Computed values

Q: What does LDA give for the copper gallium bismuth antimonide Cu6Ga2BiSb [P-6m2]?
A: The formation enthalpy is 0.19 eV/atom.

Q: What does MACE-MPA-0 (machine-learned potential) give for ordered CdSe0.125Te0.875 [Fmm2]?
A: The atomic volume is 35.9 Å^3/atom.